{"formula": "SrRuZnP", "sg": "P4/nmm, No. 129", "xc": "PBEsol", "enthalpy of formation [eV/atom]": -0.6}
{"formula": "HfTi2Al2", "case": "(100) film, thickness: approx. 7 Å, indexing: ordered cell, substitution: Mg for outermost Al", "xc": "HSE12s", "remark": "doubtful", "magnetization M [μ_B/atom]": 0.3}
{"formula": "CsCl2", "sg": "P-1, No. 2", "case": "neutral interstitial O, supercell of 30 atoms", "xc": "HSE06", "remark": "doubtful: the step to a band edge, which was taken from another method's bands, may not hold here", "computed widest band gap in the vicinity of the Fermi level [eV]": 3.667, "computed highest occupied to lowest unoccupied eigenvalue gap [eV]": 3.667}
{"formula": "Sc4As2PSe", "sg": "P4/mmm", "xc": "MACE-MPA-0 (machine-learned potential)", "bulk modulus B [GPa]": 89}